Calculated properties

Zr (P63/mmc), Zn migration by the vacancy mechanism, on Zr's site, paired with a vacancy of Zr; DFT-r2SCAN; magnetic moment of Zn at the transition state 0 Bohr magnetons; defect relaxation volume in the saddle-point configuration -15.7 Å^3; d_min(Zn-Zr) at the TS 2.76 angstrom